Ge5Si3 (P3m1) by Tersoff (force field) => atomic volume 21.6 A^3/atom
BaCuSF (P4/nmm, tetragonal), cell parameters taken from BaCuSeF by PBEsol => electron band mass 0.47 m0